r²SCAN+rVV10 predicts that Y$_{0.48}$Al$_{0.26}$Ta$_{0.26}$O$_{1.76}$ glass (remark: a learned potential made the glass) has a density of 5.759 g/cm³, a Young's modulus of 114 GPa, a mean coordination of the cations of 5.87, a mean bond length of 2.129 Å and a formation energy of -3.50 eV/atom.
r2SCAN predicts that non-crystalline Ti$_{0.58}$Si$_{0.31}$Zr$_{0.11}$ (remark: a learned potential made the glass) has a density of 4.661 g/cm³, a mean coordination of 11.9, a mean bond length of 2.863 Å and a formation energy of -0.454 eV/atom.
r²SCAN+rVV10 predicts that In$_{0.39}$Ga$_{0.35}$Zn$_{0.26}$O$_{x}$ glass (remark: a learned potential made the glass) has a density of 6.090 g/cm³, a Young's modulus of 105 GPa, a mean coordination of the cations of 4.92, a mean bond length of 2.033 Å and a formation energy of -1.80 eV/atom.
r2SCAN predicts that non-crystalline Co$_{0.83}$B$_{0.12}$Nb$_{0.05}$ (remark: a learned potential made the glass) has a density of 8.609 g/cm³, a mean coordination of 12.3, a mean bond length of 2.466 Å and a formation energy of 0.0585 eV/atom.
r²SCAN+rVV10 predicts that amorphous Ti83Ta17 oxide (remark: a learned potential made the glass) has a density of 4.843 g/cm³, a Young's modulus of 109 GPa, a mean coordination of the cations of 5.75, a mean bond length of 1.951 Å and a formation energy of -3.23 eV/atom.
a learned potential gives S$_{0.372}$Ge$_{0.3}$Se$_{0.228}$Si$_{0.1}$ glass a density of 3.285 g/cm³, a number density of 36.28 atoms/nm³ and a mean coordination of 2.767.
r²SCAN+rVV10 predicts that Zr$_{0.61}$Sr$_{0.39}$O$_{1.61}$ glass (remark: a learned potential made the glass) has a density of 4.957 g/cm³, a Young's modulus of 86.8 GPa, a mean coordination of the cations of 6.31, a mean bond length of 2.311 Å and a formation energy of -3.53 eV/atom.
r2SCAN gives non-crystalline Fe$_{0.67}$Co$_{0.18}$Nb$_{0.08}$B$_{0.07}$ (remark: a learned potential made the glass) a density of 7.883 g/cm³, a mean coordination of 12.5, a mean bond length of 2.576 Å and a formation energy of 0.0787 eV/atom.
a learned potential predicts that amorphous Ge40Ga5Te34.1Se20.9 has a density of 5.088 g/cm³, a number density of 33.10 atoms/nm³ and a mean coordination of 3.009.
r²SCAN+rVV10 predicts that amorphous Al32In27Zn26Sn15 oxide (remark: a learned potential made the glass) has a density of 5.356 g/cm³, a Young's modulus of 114 GPa, a mean coordination of the cations of 4.84, a mean bond length of 1.995 Å and a formation energy of -2.19 eV/atom.
r²SCAN+rVV10 gives Si$_{0.57}$La$_{0.38}$Al$_{0.05}$O$_{1.78}$ glass (remark: a learned potential made the glass) a density of 4.148 g/cm³, a Young's modulus of 70.9 GPa, a mean coordination of the cations of 5.18, a mean bond length of 2.096 Å and a formation energy of -3.32 eV/atom.
r²SCAN+rVV10 gives B$_{0.5}$Al$_{0.31}$P$_{0.19}$O$_{1.69}$ glass (remark: a learned potential made the glass) a density of 2.258 g/cm³, a Young's modulus of 50.9 GPa, a mean coordination of the cations of 3.60, a mean bond length of 1.550 Å and a formation energy of -2.70 eV/atom.
r²SCAN+rVV10 gives Te$_{0.51}$Sb$_{0.49}$ glass (remark: a learned potential made the glass) a density of 5.917 g/cm³, a Young's modulus of 22.6 GPa, a mean coordination of 2.69, a mean bond length of 2.903 Å and a formation energy of 0.0220 eV/atom.
r2SCAN predicts that non-crystalline Fe$_{0.71}$B$_{0.21}$Hf$_{0.08}$ (remark: a learned potential made the glass) has a density of 8.370 g/cm³, a mean coordination of 12.1, a mean bond length of 2.510 Å and a formation energy of -0.0292 eV/atom.
r²SCAN+rVV10 gives Ti$_{0.51}$Ta$_{0.49}$O$_{2.24}$ glass (remark: a learned potential made the glass) a density of 6.017 g/cm³, a Young's modulus of 103 GPa, a mean coordination of the cations of 5.67, a mean bond length of 1.951 Å and a formation energy of -3.14 eV/atom.
a learned potential gives Se$_{0.52}$Sb$_{0.2}$Ge$_{0.17}$As$_{0.11}$ glass a density of 4.747 g/cm³, a number density of 33.24 atoms/nm³ and a mean coordination of 2.733.
r²SCAN+rVV10 gives As$_{0.38}$Te$_{0.38}$Ge$_{0.24}$ glass (remark: a learned potential made the glass) a density of 5.185 g/cm³, a Young's modulus of 24.4 GPa, a mean coordination of 2.88, a mean bond length of 2.579 Å and a formation energy of 0.0835 eV/atom.
a learned potential gives Si$_{0.6}$Al$_{0.4}$O$_{1.8}$ glass a density of 2.384 g/cm³, a number density of 71.23 atoms/nm³ and a mean coordination of the cations of 4.099.
r²SCAN+rVV10 predicts that amorphous Hf75Mg25 oxide (remark: a learned potential made the glass) has a density of 8.394 g/cm³, a Young's modulus of 145 GPa, a mean coordination of the cations of 6.06, a mean bond length of 2.091 Å and a formation energy of -3.58 eV/atom.
r²SCAN+rVV10 predicts that amorphous Hf54Sr32Nb14 oxide (remark: a learned potential made the glass) has a density of 7.039 g/cm³, a Young's modulus of 97.4 GPa, a mean coordination of the cations of 6.37, a mean bond length of 2.258 Å and a formation energy of -3.51 eV/atom.
r²SCAN+rVV10 gives Se$_{0.41}$As$_{0.35}$Sb$_{0.24}$ glass (remark: a learned potential made the glass) a density of 4.969 g/cm³, a Young's modulus of 17.4 GPa, a mean coordination of 2.65, a mean bond length of 2.566 Å and a formation energy of -0.0485 eV/atom.
r²SCAN+rVV10 predicts that Al$_{0.6}$La$_{0.33}$Si$_{0.07}$O$_{1.53}$ glass (remark: a learned potential made the glass) has a density of 4.354 g/cm³, a Young's modulus of 97.2 GPa, a mean coordination of the cations of 5.18, a mean bond length of 2.102 Å and a formation energy of -3.41 eV/atom.
r2SCAN gives amorphous Ti52Cu48 (remark: a learned potential made the glass) a density of 6.352 g/cm³, a mean coordination of 12.2, a mean bond length of 2.734 Å and a formation energy of 0.0229 eV/atom.
r²SCAN+rVV10 gives B$_{0.5}$Al$_{0.31}$Si$_{0.19}$O$_{1.59}$ glass (remark: a learned potential made the glass) a density of 2.252 g/cm³, a Young's modulus of 60.3 GPa, a mean coordination of the cations of 3.63, a mean bond length of 1.576 Å and a formation energy of -2.79 eV/atom.